First-principles data

Compound; Symmetry; System; Method; Conduction-band effective mass [m₀]
BaSrZr2O6; P4mm; on the lattice of BaSrTi2O6; MS2; 0.47